DFT results

H_i in amorphous InGaZnO4 with a low mass density of 5.53 g/cm³ (charge state q = -1, hydroxyl with r(O–Ga) = 1.92, 1.92 Å and r(H···O) = 1.97 Å to the next O) was studied in r²SCAN (remark: a learned potential made the glass; this method's wavenumbers just missed their lab check), where its harmonic O-H stretching frequency equals 3416 cm^-1, its R_O-H equals 0.983 angstrom and its Bader charge of H equals 0.62 e.